CaMgZr$_{2}$N$_{4}$ (R$\bar{3}$m, No. 166) / DFT-PBEsol / ε(0) 58